{"compound": "Mo3 S1 Se3 Te2", "system": "isolated sheet, biaxial in-plane strain ε = +1%", "method": "GGA-PBEsol", "theoretical smallest valence-to-conduction band gap at the same k-point [eV]": 1.335}
{"compound": "Hg1 Te5 Zn4", "space_group": "#82", "method": "r²SCAN", "theoretical smallest valence-to-conduction band gap at the same k-point [eV]": 1.263}